crystal & space group & system & theory & remark & O 1s XPS chemical shift vs. the equivalent site in the defect-free crystal [eV] & O 1s core-level shift with respect to the site-averaged pristine bulk value [eV] \\
\hline
InGaZnO4 & P2/m & interstitial Zn, Ga and Zn ordered in rows, charge +2, on the In site with 6 O at 2.17 to 2.23 Å, atom: O with 2 Zn at 1.94 to 2.13 Å and 2 In at 2.19 Å, 1.9 Å from the defect & PBEsol ΔSCF on r²SCAN geometries & such values missed their lab check; metastable, as the same atoms form a lower defect & 0.82 & 0.58 \\